Computed values

Within PBE0-D3(BJ)//ωB97X-D3(BJ), the gas-phase dissociative electron attachment e⁻ + SnH3(iPr) → SnH2(iPr) + H⁻ (remark: not checked against measurements) is found to have a thermochemical threshold energy at 0 K of 2.50 eV.
Within r²SCAN on r²SCAN+rVV10 geometries, a freestanding (0001)-oriented film of wurtzite AlN (P63mc, 6 cation layers thick) (2×2 supercell, 2 OH⁻ adsorbed on the positive surface and as many H⁺ on the negative surface per 33 Å² cell) (remark: not checked against measurements; unsure, as the film's gap is nearly or fully closed in r2SCAN+rVV10; includes the effect of the field from its faces' net charge) is found to have an excess energy per surface area (mean of both faces, relative to the crystal and free H2O at 0 K) of 0.922 J/m², an energy relative to the bulk wurtzite (P63mc) phase and free H2O at 0 K of 159.8 meV per cation and an energy change from the bare film (per pair of charges put on the faces, taking up H2O, negative if favorable) of -6.051 eV.
gaseous Nb(NMe2) (name: (dimethylamido)niobium) was studied in ωB97X-D3(BJ), where its Nb-N distance equals 1.951 Å.
Within HSE06-D3(BJ)//r²SCAN+rVV10, the etch step (*O)3SiCl + HF(g) + H2O(g) → (*O)2SiClF + *OH + H2O(g) (HF breaking the Si-O back bond, with H2O as the proton's relay) on hydroxylated α-cristobalite SiO₂(101) (4.9 OH/nm², single silanols) (A_cell = 1.63 nm²) (remark: not checked against measurements) is found to have a co-adsorption energy of both molecules before reaction (negative if bound) of -1.32 eV, a reaction energy (from the separated reactants to the separated products) of 0.32 eV, a reaction energy (from the separated reactants to the separated products, at the best site found) of -0.30 eV and a reaction energy (from the separated reactants to the adsorbed products, before desorption) of -0.13 eV.
H interstitial in amorphous In-Sn-O (In:Sn = 9:1) (number of atoms: 153, sample index: 5) was studied in HSE06 + transition-state theory with r²SCAN prefactors (remark: a learned potential made the glass; the activation energy is too high, to judge by measurements), where its activation energy of the defect's diffusivity (charge +1, 100 to 400 °C) equals 1.03 eV and its log10 of the diffusivity's Arrhenius prefactor in cm²/s (charge +1, 100 to 400 °C) equals -2.6.
the reaction Al(Me-amd)Cl* → AlCl* + Me-amd* on Al/Sc-terminated Al3Sc(111) (Me-amd: N,N'-dimethylacetamidinate) was studied in RPBE//rev-vdW-DF2 (remark: this method puts whole depositions too far uphill), where its reaction energy (each species adsorbed separately) equals 0.69 eV.
substitutional Sb on the Sn site in a freestanding puckered SnSe monolayer was studied in hybrid DFT (HSE06) (remark: not checked against measurements), where its formation energy when neutral (from solid Sb and α-Sn) equals 1.32 eV.
Within ωB97M-V/C-PCM//B3LYP-D4, the aqueous cleavage of the Si-N bond of Si(SiH3)(NH2)2-NHSiH3 (a cluster model of silicon-rich nitride) by HF2⁻ (extra explicit waters: 3, etchant: 1 M, mechanism: associative) (remark: this method missed its lab check; the change with temperature is unreliable; probably overstates the barrier, as another protonated group would leave first; ωB97M-V's Si-N barriers are far below those from measured etch rates) is found to have a log10 of the Eyring rate per bond in s⁻¹ (80 °C, 1 mol/L of etchant) of 3.4.
Within HSE06 on r²SCAN+rVV10 geometries, layered hexagonal AlN doped with 25 cat% Sc, held flat (0% biaxial strain relative to the wurtzite phase's (0001) plane, one Al₃₆Sc₁₂N₄₈ SQS cell) (remark: this method missed its lab check) is found to have a theoretical band gap (counting any defect levels) of 2.80 eV.
The reaction O-H* + MoCl5 → O-MoCl4* + HCl (first ligand exchange) on monoclinic HfO₂(-111) ALD starting surface with 2.3 terminal hydroxyls and 2.3 bridging hydroxyls (OH) per nm² (in-plane supercell area 1.31 nm²) was studied in RPBE//r²SCAN+rVV10 (remark: r2SCAN+rVV10 missed its lab check on barriers; a higher saddle may lie on the way; a lower path may exist; no saddle was found; other bonds change too), where its activation barrier (from the start of the path) equals 0.54 eV.
Mn on Si's site in beta-Si3N4 (P63/m) (charge +1, spin 1, about Cs symmetry, nucleus: Mn with 4 N at 1.74 to 1.78 Å, part of the defect and with the most spin) was studied in r²SCAN on HSE06 geometries, where its net spin on the atom (in its Voronoi cell) equals 1.825 electrons.
Within RPBE//PBE0-D3(BJ), the gas-phase reaction cyclo[C(CHCH2)CHCHCHCHCH] → cyclo[C(CCH2)CHCHCHCHCH] + H is found to have a reaction enthalpy at 298 K of 388.4 kJ/mol.
an O vacancy with added S near the interface of amorphous Al2O3 on amorphous InGaZn4O7 (0.1 Å into the amorphous Al2O3 from interface 1) was studied in DFT (r2SCAN) (remark: one site in one model; the glass itself may hold the carrier; the defect moves or rebonds away from this site; includes a wider rearrangement of the stack; its depth differs with its charge; the same calculation in HSE06 missed its lab check), where its transition level above valence band of amorphous InGaZn4O7 (+2/0) equals 0.63 eV.
the surface reaction CH₂(ads) + O(ads) → CH(ads) + OH(ads) on Co(0001) was studied in RPBE//rev-vdW-DF2 (remark: not checked against measurements), where its reaction energy (each species adsorbed separately) equals -0.07 eV.
Within DFT (r2SCAN), an O atom (bonded to 3 In and 1 Zn; 3.65 Å from the defect) at an O vacancy holding two H (charge +2; as one H on metal and a hydroxyl; the missing O was bonded to 2 In, 1 Ga and 1 Zn; nearest metals Ga at 1.8 Å, In at 2.2 Å, Zn at 2.5 Å, In at 2.5 Å and In at 3.6 Å) in amorphous InGaZnO_x (In/Ga/Zn molar ratio 2/3/1) (remark: not checked against measurements; a learned potential made the glass; without the cell's charged background, about 0.2 eV higher per unit of positive charge; with the core hole its sign may differ) is found to have an initial-state O 1s binding-energy shift (relative to its element's mean in the defect-free film) of -0.21 eV and an initial-state O 1s binding-energy shift (relative to the same atom without the defect) of 0.40 eV.
the gas-phase reaction Ru(C6H6)(chd) → Ru(chd) + C6H6 (chd: 1,3-cyclohexadiene) was studied in a collision-limit estimate on PBE0-D3(BJ) (remark: not checked against measurements), where its log10 of an upper bound on the high-pressure rate constant in s⁻¹ (200 °C) equals -14.0, its log10 of an upper bound on the high-pressure rate constant in s⁻¹ (300 °C) equals -8.3 and its log10 of an upper bound on the high-pressure rate constant in s⁻¹ (400 °C) equals -4.3.
Within DFT (r2SCAN), monoclinic (P21/c) Hf0.5Zr0.5O2 with Y on 6.25% of the cation sites, Ge on 3.12% of the cation sites and compensating vacancies on 1.56% of the O sites (stress-free, one quasi-random Zr15Hf14Y2GeO63 cell) (remark: not checked against measurements) is found to have a shortest edge of the pseudocubic cell of 5.165 Å, a middle edge of the pseudocubic cell of 5.209 Å and a longest edge of the pseudocubic cell of 5.330 Å.
Within r²SCAN+rVV10, originally adsorbate-free NiSi(010) (space group setting Pnma, shortest cell edge b) after an uptake of 14.2 F atoms/nm² (1.13 nm² slab cell) (remark: a rebuilt layer, which a real surface needn't reach; the starting surface has a lower form) is found to have a mean Bader charge before the modification (surface Si bonded to 1 F of the added atoms) of 0.29 e, a mean Bader charge after the modification (surface Si bonded to 1 F of the added atoms) of 1.23 e, a mean length of the intact back bonds to Ni, Si before the modification (surface Si bonded to 1 F of the added atoms) of 2.366 Å and a mean length of the intact back bonds to Ni, Si after the modification (surface Si bonded to 1 F of the added atoms) of 2.322 Å.
zinc blende AlN with Sc on 33.3% of the cation sites (stress-free, one quasi-random Al32Sc16N48 cell) was studied in DFT (LDA), where its lattice constant a equals 4.495 Å.
An O atom (bonded to 2 In, 1 Ga and 1 Zn; 2.87 Å from the defect) at an O vacancy holding one H (charge +1; as H on metal; the missing O was bonded to 2 In and 1 Zn; nearest metals Zn at 1.8 Å, In at 2.1 Å, In at 2.1 Å, Ga at 3.3 Å and Zn at 3.5 Å) in melt-quenched amorphous InGaZnO₄ (quench rate 3 K/ps) was studied in LAK on r²SCAN geometries (remark: such values missed their lab check; a learned potential made the glass), where its quadrupole coupling C_Q of ¹⁷O equals 2.66 MHz.
Within optB88-vdW//rev-vdW-DF2, AlHCl/Cu(111) (remark: the same calculation in rev-vdW-DF2 missed its lab check) is found to have a formation energy (against Al(s) and HCl(g)) of -1.83 eV.
Within DFT (PBEsol), the band of the antisymmetric stretch of H bonded to B and Si (mixed with the symmetric stretch of H bonded to B and Si; one mode per cell) at the reacting site after the step B2H6(g) → BH3* + BH3(g) (at the two atoms of one dimer (bare Si and bare Si)) on otherwise H-covered Si(001)-2×1 (2.4 nm² cell) (remark: not checked against measurements; the product may have lower forms; rough, from few k-points) is found to have an infrared intensity (per cell, summed over both in-plane directions) of 84 km/mol.
Within optB88-vdW//r²SCAN+rVV10, the reaction MoCl5 → MoCl4* + Cl* at a full inhibitor layer of thiophene (bound by thiophene → C4H4S*; 2.7 per nm²) on bare W(110) slab (in-plane cell area 1.48 nm²) (remark: not checked against measurements; from a constrained structure, not a true saddle; the adsorbed precursor is ionized, so this holds only at about one per cell) is found to have an activation barrier (from the adsorbed state) of 0.88 eV.
the reaction CH3CH2CH2CH2* → CH3CH2CH2CH* + H* on Si-terminated NbSi2(10-12) was studied in RPBE//rev-vdW-DF2 (remark: the barrier may be too low, as DFT didn't follow the whole path), where its activation barrier from the adsorbed reactant equals 0.94 eV.
Within DFT (r2SCAN), O-site Cl in amorphous In-Ga mixed oxide ([In]:[Ga] = 3:1) (charge -1, as a chloride ion, with two electrons trapped near it, with Cl bonded to Ga at 2.49 Å) (remark: a learned potential made the glass; the ion has left its site, so it's more like an interstitial near a neutral vacancy; in a larger cell the conduction band may take its electrons) is found to have a highest harmonic wavenumber of the defect's atoms, with the host held of 224 cm-1 and a Bader charge of that Cl of -0.70 e.
the SiFN(CH₃)₂* → SiN(CH₃)₂* + F* step on the Si-terminated IrSi(011) slab (axes b < a < c) was studied in rev-vdW-DF2 (remark: this method missed its lab check), where its activation barrier from the adsorbed reactant equals 0.92 eV.
Within hybrid DFT (HSE06), N replacing O near the interface of an amorphous HfO₂ layer on amorphous InGaZn₄O₇ (6.7 angstroms inside the InGaZn₄O₇ (amorphous) from interface 1) (remark: one site in one model; shallow levels aren't counted; includes a wider rearrangement of the stack) is found to have a stable charge with the Fermi level at the VBM of amorphous InGaZn4O7 of 3 e and a stable charge with the Fermi level at the CBM of amorphous InGaZn4O7 of -1 e.
Within r²SCAN-D4/SMD//B3LYP-D4, the oxidative attack of aqueous H₂O₂, together with NH₃, on the Si–Ge bond of the SiGe model cluster SiH₂(GeH₃)-GeH₃ (extra explicit H2O: 3, etchant: 1 M and preassociated, oxidation: multistep) (remark: this method missed its lab check; the change with temperature is unreliable; ωB97M-V's barriers for Ge and SiGe are far above those from measured etch rates) is found to have a log10 of the Eyring rate per bond in s⁻¹ (80 °C, 1 mol/L of preassociated etchant) of 3.1.
dissociative electron attachment to gas-phase Sn(SH)₄ producing Sn(SH)₃⁻ and SH was studied in PBE0-D3(BJ)//ωB97X-D3(BJ) (remark: not checked against measurements), where its thermochemical threshold energy at 0 K equals -0.21 eV.
Within DFT (LDA), wz-Al₀.₇₅Sc₀.₂₅N with a cation-site Y concentration of 8.33% ((0001)-oriented film at +1% biaxial strain, single Al₃₂Sc₁₂Y₄N₄₈ special quasirandom structure, lowest unconstrained polarization-switching path found for 48 formula units) (remark: not checked against measurements) is found to have a switching barrier of 58.3 meV per formula unit.
Within r²SCAN+rVV10//rev-vdW-DF2, the reaction Ru(cymene)(chd)* + O* → Ru(cymene)* + cyclo[CH(O)CH2CH2CHCHCH]* on Ru(10-15) (chd: 1,3-cyclohexadiene, cymene: p-cymene) (remark: the same calculation in rev-vdW-DF2 missed its lab check; the barrier may be far too high, as the path may not begin at the reactant's lowest pose) is found to have an activation barrier from the separately adsorbed reactants of 3.20 eV.
Within ωB97M-V/SMD//B3LYP-D4, the aqueous cleavage of the Si-N bond of Si(NH2)3-N(SiH3)2 (a cluster model of silicon nitride) by HCl (3 further explicit waters, etchant at 1 mol/L, its parts already together, direct path with no adduct) (remark: this method missed its lab check) is found to have a Gibbs energy of the reactant complex relative to the separated reactants (25 °C) of -26.7 kJ/mol, a Gibbs energy of the transition state relative to the separated reactants (Si-Cl forms and Si-N breaks, 25 °C) of 55.7 kJ/mol and a Gibbs energy of the product complex relative to the separated reactants (25 °C) of -39.4 kJ/mol.